Calculations on GeH₃–SiH₃ + H₃O⁺(aq) (Ge–Si acid hydrolysis, SiGe cluster model) (3 further explicit waters, etchant at 1 mol/L, direct path with no adduct) with ωB97M-V/SMD//B3LYP-D4 (remark: this method missed its lab check; ωB97M-V's barriers for Ge and SiGe are far above those from measured etch rates) yield a Gibbs free energy barrier at 25 °C (largest rise from the reactants or any preceding minimum) of 203.7 kJ mol⁻¹, a per-bond log10 TST rate (rate in s⁻¹) for 1 M etchant at T = 25 °C of -22.9 and a log10 of the dilute-limit bimolecular TST rate constant per bond in M⁻¹ s⁻¹ at 25 °C of -22.9.